Simulation summary

compound	space group	system	theory	remark	work function Φ [eV]	lab value
A-type terbium(III) oxide (0001) surface	-	11.5 Å thick film	r2SCAN	doubtful: the cell isn't fully relaxed	4.60	Tb2O3 (Ia-3): work function = 2.1 eV (apparent, from Richardson plot, thermionic emission)
HfZrW2C4	C2/m	(010) surface, 7.9 Å film	HSE06	-	3.60	-
orthorhombic Ir-Co compound Ir₃Co (100) surface	Imm2	4.0 Å thick film	HSE06	doubtful	4.68	-
tetragonal NiCaAsN (100) surface	P4/nmm	5.5 Å thick film	LDA	-	3.10	-
ZnSnSeTe	-	V_Zn⁰ in a sheet, 36-atom simulation cell	PBEsol	doubtful	5.88	-
Hf-Co-Zn compound HfCo₆Zn₅	-	(010)-cut slab, ~12 Å thick ({110} of the parent cubic lattice), outermost Zn replaced by Li	HISS	doubtful	3.00	-
tetragonal hafnium chromium nitride (Hf₂CrN₃)	I4/mmm	(001)-oriented surface, 6.6 Å thick film	r²SCAN+rVV10	-	2.41	-
hexagonal Y-Rh-Ni-In compound Y₃Rh₂NiIn₃ (101̄0) surface	P6̄2m	12.8 Å thick film	PBEsol	-	3.42	-
Sc3IrRh2Sn3	P-62m	(10-10) surface, 6.4 Å film	TM	-	3.97	-
Ni2AuIn2	P4/mbm	(100) surface, 6.9 Å film	r²SCAN+rVV10	doubtful: the k-mesh, or the interpolation on it, may be too coarse	4.28	-
orthorhombic manganese phosphide (Mn₃P)	Cmcm	(001)-oriented surface, 6.9 Å thick film	r²SCAN+rVV10	not the ground state	3.83	-
tetragonal Yb-Pb compound YbPb (101) surface	P4/mmm	13.8 Å thick film	HSE06	-	3.49	-